Computed values

Compound & System & Functional & Remark & ¹⁷O NMR quadrupolar coupling parameter C_Q [MHz] \\
\hline
a-InGaZnO$_{4}$ (cooling rate 3 K/ps) & O atom (bonded to 2 Ga and 2 Zn; 3.10 Å from the defect) at an O vacancy holding two H (charge +2; as one H on metal and a hydroxyl; the missing O was bonded to 1 In, 1 Ga and 1 Zn; nearest metals In at 2.0 Å, Ga at 2.0 Å, Zn at 2.5 Å, Zn at 2.9 Å and Ga at 2.9 Å) & HSE06 on r²SCAN geometries & such values missed their lab check; a learned potential made the glass & 3.21 \\